Within r2SCAN, Rh diffusing by the vacancy mechanism in NbC (space group Fm-3m, no. 225) (on Nb's site, paired with a vacancy of Nb) (remark: not checked against measurements) is found to have a solute-vacancy binding energy (positive if they attract) of 0.26 eV. Within r2SCAN on HSE06 geometries, a complex of substitutional N on the O site and an In vacancy defect (N_O–Vac_In) in c-In2O3 (charge 0, spin 1, on the In site with 6 O at a mean 2.19 Å, about C1 symmetry, nucleus: In with 6 O at 2.12 to 2.22 Å, 4.91 Å from the atom with the most spin) is found to have a quadrupole coupling eQVzz/h of ¹¹⁵In of -103 MHz and a net spin on the atom (in its Voronoi cell) of 0.002 electrons.